First-principles data

Compound, Symmetry, Functional, Result, expt.
HfAu2Zn, P63/mmc, r2SCAN meta-GGA, absolute value of the nuclear quadrupole coupling constant of zinc 26.3 MHz; position of the highest-frequency peak in the zinc NQR spectrum 7.89 MHz, -
LiMnPO4 (LMP), Cmcm, r2SCAN+U shifted to the HSE06 gap, refractive index along the a axis at 589 nm 1.71; refractive index n_b at 589 nm 1.72; refractive index at 589 nm for light polarized along c 1.70, "LiMnPO4 (Pnma): refractive index 1.663 (at 589 nm, least principal value), refractive index 1.673 (at 589 nm, greatest principal value)"
Hf2PdGa2, P4/mbm, r2SCAN meta-GGA, mean net atomic charge of Hf from Bader analysis 1.44 e; mean net atomic charge of Pd from Bader analysis -1.21 e; mean net atomic charge of Ga from Bader analysis -0.84 e, -
Sc6Co5Ru, Immm, r2SCAN meta-GGA, volume scaling exponent of the magnetic moment 2.16; K 104 GPa, -
Cs5Au2OI, Immm, r2SCAN+rVV10 shifted to the HSE06 gap, refractive index along the a axis at 589 nm 1.94; refractive index n_b at 589 nm 2.07; refractive index at 589 nm for light polarized along c 2.13, -
Ni7Au2, P-31m, r2SCAN meta-GGA, calculated E_g^SOC 0.00 eV, -
Rh2HfAl, P4/mmm, r2SCAN meta-GGA, ρ × λ (worst axis) 57.8 ×10⁻¹⁶ Ω m², -
Ac6TeO12, R-3, r2SCAN shifted to the HSE06 gap, n(E ⊥ c) at 589 nm 1.96; refractive index at 589 nm for light polarized along c 1.97, -